Calculated properties

Task: estimate the DFT-r2SCAN result for W at the fcc Ir Σ5 (310)[001] symmetric tilt GB (on the Ir site under the strongest compression, 1 solute/0.94 nm²) (remark: this method missed its lab check).
Answer: segregation energy ΔE_seg from a bulk Ir substitutional site (negative if bound) -0.32 eV